Calculated properties

| compound | symmetry | method | magnetization M [μB/atom] |
|---|---|---|---|
| trigonal Sn2VS6 | P-3m1 | PBE+D3(BJ) | 0.11 |